Computed values

r2SCAN+rVV10 gives Fr2KLuCl6 (Fm-3m) an average volume per atom of 33.4 Å³/atom. r2SCAN+U gives Li2Fe5P4O16 (P-1) an average volume per atom of 11.7 Å³/atom.